{"formula": "amorphous SiO2 with 4.1 OH per nm²", "case": "tetrakis(dimethylamido)hafnium adsorbed on a full inhibitor layer of 2,2,6,6-tetramethyl-3,5-heptanedione (enol) (bound by Hthd + OH* → C11H19O2* + H2O; 1.4 per nm²), 1.45 nm² cell", "xc": "transition-state theory on HSE06-D3(BJ)//r2SCAN+rVV10", "remark": "not checked against measurements; one patch of a glass that a learned potential made; the reference layer relaxed to a lower form; the slab has a lower form; with estimated vibrations", "Arrhenius activation energy for molecular desorption (250 °C) [eV]": 0.78, "log10 of the rate coefficient for molecular desorption in s⁻¹ at 150 °C": 9.7, "log10 of the rate coefficient for molecular desorption in s⁻¹ at 250 °C": 11.5, "log10 of the rate coefficient for molecular desorption in s⁻¹ at 350 °C": 12.7}
{"formula": "a-Al2O3 slab with 7.2 surface OH per nm²", "case": "WF6 adsorbed on a full inhibitor layer of acetic acid (bound by AcOH + OH* → C2H3O2* + H2O; 5.4 per nm²), less one molecule per cell,, in-plane cell area 1.11 nm²", "xc": "transition-state theory on ωB97M-V//r2SCAN+rVV10", "remark": "not checked against measurements; one patch of a glass that a learned potential made; the reference layer relaxed to a lower form; the slab has a lower form; with estimated vibrations", "Arrhenius activation energy for molecular desorption (400 °C) [eV]": 0.42, "log10 of the rate coefficient for molecular desorption in s⁻¹ at 250 °C": 11.4, "log10 of the rate coefficient for molecular desorption in s⁻¹ at 400 °C": 12.4, "log10 of the rate coefficient for molecular desorption in s⁻¹ at 550 °C": 12.9}
{"formula": "amorphous Si3N4 film surface with NH2 and NH site densities of 4.3 and 4.3 nm⁻², respectively", "case": "tetrakis(ethylmethylamido)hafnium adsorbed on a full inhibitor layer of acetic acid (bound by AcOH + NH2* → C2H3O2* + NH3; 4.3 per nm²), less one molecule per cell,, in-plane cell area 1.16 nm²", "xc": "transition-state theory on r2SCAN+rVV10", "remark": "not checked against measurements; crowded by its periodic images; one patch of a glass that a learned potential made; the slab has a lower form; with estimated vibrations", "Arrhenius activation energy for molecular desorption (250 °C) [eV]": 1.15, "log10 of the prefactor of molecular desorption in s⁻¹ at 250 °C": 22.3, "log10 of the rate coefficient for molecular desorption in s⁻¹ at 150 °C": 8.5, "log10 of the rate coefficient for molecular desorption in s⁻¹ at 250 °C": 11.2, "log10 of the rate coefficient for molecular desorption in s⁻¹ at 350 °C": 12.9}